DFT results

| Compound | Symmetry | Theory | Energy of formation [eV/atom] |
|---|---|---|---|
| BiAuTe | C2/c | r2SCAN+rVV10 | -0.12 |
| LaTh3Te4 | P4/mmm | r2SCAN+rVV10 | -1.38 |
| Mg2Si5N8 | Cc | DFT-r2SCAN | -1.27 |
| MgV3O6 | P1 | r2SCAN+U | -2.54 |
| CaCdO2 | R-3m | DFT-r2SCAN | -2.25 |
| MgSc2TiN4 | P4/mmm | DFT-r2SCAN | -1.78 |
| ScAl3Se6 | P-31c | DFT-r2SCAN | -1.25 |
| Li2BeGeS4 | I-42m | DFT-r2SCAN | -1.05 |